DFT results

At the r2SCAN+rVV10 level, the reaction HfCp(OMe)3 → Hf(C5H5)(OMe)2* + OMe* (HfCp(OMe)3 = (cyclopentadienyl)trimethoxohafnium) at a full inhibitor layer of butanethiol (bound by BuSH → C4H9S* + ½ H2; 6.1 per nm²), less one molecule per cell, on clean Cu(111) surface (1.48 nm² periodic slab model) (remark: the inhibitors move aside, over an unknown barrier) shows a reacting Hf–O bond distance at the saddle point of 2.80 Å and a reacting O–Cu bond distance at the saddle point of 2.01 Å.
At the r2SCAN+rVV10 level, the reaction Mo(CO)6 → Mo(CO)5* + CO on surface-hydroxylated (-111)-oriented monoclinic HfO2 carrying 2.3 terminally bound and 2.3 bridged OH per nm² (1.31 nm² periodic slab model) (remark: not checked against measurements) shows a ΔE_rxn (separated reactants → adsorbed products) of -0.71 eV, a net reaction energy with reactants and products at infinite separation of -0.06 eV and an energy cost of desorbing the volatile by-product of 0.65 eV.
At the r2SCAN+rVV10 level, MoCl5 adsorbed on a full inhibitor layer of FC6H4NH2 (bound by FC6H4NH2 → C6H5NF* + ½ H2; 2.7 per nm²) on clean W(110) surface (1.48 nm² periodic slab model) (remark: it binds more strongly between the inhibitors; the adsorbed precursor is ionized, so this holds only at about one per cell) shows a shortest Cl–H distance between the molecule and an inhibitor (Cl in the molecule, H in the inhibitor) of 2.49 Å, a vertical position of the precursor's Mo atom relative to the topmost non-hydrogen atom of the unperturbed layer, positive above of 2.0 Å and a net Bader charge on the adsorbed molecule of -0.81 e.
At the transition-state theory on r2SCAN+rVV10 level, the reaction RuO4 → RuO3* + O* at a full inhibitor layer of butanethiol (bound by BuSH → C4H9S* + ½ H2; 5.7 per nm²) on bare Ru(0001) (1.57 nm² cell, gas at 10 Pa) (remark: not checked against measurements; each molecule is taken to wait as the bound ion; from a constrained structure, not a true saddle; the adsorbed precursor is ionized, so this holds only at about one per cell; the inhibitors move aside, over an unknown barrier; the rate leaves out the wait in a deeper state, so may be far too fast; the top may be a constrained point on the way into the layer; with estimated vibrations) shows an activation energy for reaction out of the adsorbed state from the Arrhenius equation at 250 °C of 1.43 eV.
According to rev-vdW-DF2//r2SCAN+rVV10, the reaction [CH2O3S]H* + RuO4 → [CH2O3S]ORuO2(OH)* at a full inhibitor layer of methanesulfonic acid (bound by MeSO3H → CH3SO3* + ½ H2; 5.6 per nm²) on clean TiN(100) (1.78 nm² periodic slab model) (remark: not checked against measurements) has a ΔE_rxn (separated reactants → adsorbed products) of -0.64 eV.
According to transition-state theory on optB88-vdW//r2SCAN+rVV10, the reaction O-[C6H15Si]* + Ru(EtCp)2 → O-Ru(EtCp)* + [C6H15Si]EtCp (Ru(EtCp)2 = bis(ethylcyclopentadienyl)ruthenium) at a full inhibitor layer of (tert-butyl)(dimethylamino)dimethylsilane (bound by SiMe2(tBu)(NMe2) + H* → SiC6H15* + C2H7N; 2.1 per nm²), less one molecule per cell, on amorphous SiO2 with 4.1 OH per nm² (1.45 nm² cell, gas at 10 Pa) (remark: not checked against measurements; from a constrained structure, not a true saddle; one patch of a glass that a learned potential made; the slab has a lower form; with estimated vibrations) has a log10 of the rate constant from the adsorbed state in s⁻¹ at 250 °C of -38.1.
At the transition-state theory on r2SCAN+rVV10 level, the reaction [C6H6N]* + WOCl4 → Cl* + [C6H6N]WOCl3 at a full inhibitor layer of aniline (bound by aniline + OH* → C6H6N* + H2O; 4.5 per nm²), less one molecule per cell, on amorphous Al2O3 surface with an OH density of 7.2 nm⁻² (lateral cell area 1.11 nm², under 10 Pa of gas) (remark: not checked against measurements; from a constrained structure, not a true saddle; one patch of a glass that a learned potential made; the slab has a lower form; with estimated vibrations) shows an activation energy for reaction out of the adsorbed state from the Arrhenius equation at 400 °C of 0.99 eV, a log10 of the frequency factor for reaction of the adsorbed molecule in s⁻¹ at 400 °C of 13.2, a log10 of the rate constant from the adsorbed state in s⁻¹ at 400 °C of 5.8 and a log10 of the reaction probability per surface collision at 400 °C of -6.6.
According to transition-state theory on rev-vdW-DF2//r2SCAN+rVV10, (1,3-cyclohexadiene)(p-cymene)ruthenium adsorbed on clean Mo(110) surface (1.12 nm² periodic slab model) (remark: this method missed its lab check on desorption; crowded by its periodic images; the adsorbed molecule has a nearly broken bond) has an Arrhenius activation energy of molecular desorption at 250 °C of 5.03 eV, a decadic logarithm of the molecular desorption rate constant in s⁻¹ at 150 °C of -39.6, a decadic logarithm of the molecular desorption rate constant in s⁻¹ at 250 °C of -28.2, a decadic logarithm of the molecular desorption rate constant in s⁻¹ at 350 °C of -20.4 and a decadic logarithm of the molecular desorption rate constant in s⁻¹ at 450 °C of -14.8.
According to ωB97M-V//r2SCAN+rVV10, the reaction O-H* + Ru(PhEt)(Et-chd) → O-Ru(Et-chd)(PhEt·H)* (Ru(PhEt)(Et-chd) = (1-ethyl-1,4-cyclohexadiene)(ethylbenzene)ruthenium) on amorphous Si2N2O (1.7 NH2/nm², 3.4 OH/nm², 3.4 NH/nm²) (1.18 nm² periodic slab model) (remark: r2SCAN+rVV10 missed its lab check on barriers; a higher saddle may lie on the way; a lower path may exist; an unconfirmed saddle; crowded by its periodic images; its edge-sharing tetrahedra may be unusually reactive; one patch of a glass that a learned potential made; the slab has a lower form) has an E_a from the adsorbed state of 1.97 eV and an E_TS relative to the separated reactants of 0.84 eV.
At the r2SCAN+rVV10 level, MoO2Cl2 adsorbed on a full inhibitor layer of pyridine (bound by pyridine → C5H4N* + H*; 2.0 per nm²), less one molecule per cell, on native oxide of molybdenum, modeled as amorphous MoO3 with 4.1 OH per nm² (1.46 nm² periodic slab model) (remark: not checked against measurements; a better pose may have been missed; its electronic state is in doubt; one patch of a glass that a learned potential made) shows a molecular ΔE_ads (negative for binding) of -1.18 eV.
According to transition-state theory on rev-vdW-DF2//r2SCAN+rVV10 (no better than guessing on published processes), the initial uptake of dicarbonyl(cyclopentadienyl)(ethyl)ruthenium with no inhibitor on pristine TiN(100) compared to amorphous Si3N4 bearing NH2 (4.3 nm⁻²) and NH (4.3 nm⁻²) (at 10 Pa precursor) (remark: this method missed its lab check on sticking probabilities; first steps on ideal surfaces, not a film's selectivity; one patch of a glass that a learned potential made; the limits are for a further step that takes 1 s or no time; the slab has a lower form; this approach missed its lab check on selectivity; uptake on TiN(100) may be too high) has a lower end of the estimated range of log10 of the TiN(100) versus Si3N4 uptake-rate ratio at 150 °C of 8.5, a lower end of the estimated range of log10 of the TiN(100) versus Si3N4 uptake-rate ratio at 250 °C of 7.1, a lower end of the estimated range of log10 of the TiN(100) versus Si3N4 uptake-rate ratio at 350 °C of 6.0, an upper bound of the log10 uptake-rate ratio of TiN(100) to Si3N4 at 150 °C of 10.5, an upper bound of the log10 uptake-rate ratio of TiN(100) to Si3N4 at 250 °C of 10.6 and an upper bound of the log10 uptake-rate ratio of TiN(100) to Si3N4 at 350 °C of 8.1.
At the transition-state theory on rev-vdW-DF2//r2SCAN+rVV10 level, the reaction N-H* + Ru(EtCp)2 → N-Ru(EtCp)* + EtCpH (Ru(EtCp)2 = bis(ethylcyclopentadienyl)ruthenium) at a full inhibitor layer of 1,2-ethanedithiol (bound by ethanedithiol + NH2* → C2H5S2* + NH3; 3.4 per nm²), less one molecule per cell, on amorphous Si3N4 with 4.3 NH2 and 4.3 NH per nm² (1.16 nm² cell, gas at 10 Pa) (remark: not checked against measurements; a lower path may exist; an unconfirmed saddle; its edge-sharing tetrahedra may be unusually reactive; one patch of a glass that a learned potential made; the reference layer relaxed to a lower form; the separated products may be too high; the slab has a lower form; with estimated vibrations) shows a log10 of the net rate per site in s⁻¹ at 150 °C, for this reaction in the absence of competing ones of -26.5, a log10 of the net rate per site in s⁻¹ at 250 °C, for this reaction in the absence of competing ones of -21.8 and a log10 of the net rate per site in s⁻¹ at 350 °C, for this reaction in the absence of competing ones of -18.5.